MACE-MPA-0+D3(BJ) (machine-learned potential) gives CaN₂Cl₂ in C2/m (+0.8% (001) biaxial strain) a strain energy per atom of 0.243 meV atom⁻¹ and a ⟨σ_∥⟩ (tension positive) of 0.179 GPa.
DFT-LDA predicts that 2H-tungsten diselenide ([112̄0]–[11̄00] shear strain: +3.6%) has a strain energy per atom of 6.742 meV atom⁻¹ and a shearing stress of 3.068 GPa.
DFT (PBEsol) gives InCu₂Mg₃ in P4/mmm (+0.75% (001) biaxial strain) (remark: doubtful: the k-mesh, or the interpolation on it, may be too coarse) a strain energy per atom of 1.059 meV atom⁻¹ and a ⟨σ_∥⟩ (tension positive) of 0.603 GPa.
CHGNet 0.3.0 (machine-learned potential) gives TaMo4 in I4/m (+1.2% biaxial strain in the (001) plane) a strain energy per atom of 3.637 meV atom⁻¹ and a ⟨σ_∥⟩ (tension positive) of 2.648 GPa.